Computed values

MoC(101̄0) (P6̄m2) deposited on CdSe(112̄0) (P6₃mc) by r2SCAN+rVV10 with HSE06 band edges (remark: this method failed a lab check: a barrier's change between two metals on one substrate) => Schottky barrier Φn 0.01 eV, Schottky barrier Φp 1.45 eV
TiSi(001) (Pnma) deposited on CaMg₂As₂(0001) (P3̄m1) by r2SCAN+rVV10 with HSE06 band edges (remark: this method failed a lab check: a barrier's change between two metals on one substrate) => Schottky barrier Φn 1.06 eV, Schottky barrier Φp 0.79 eV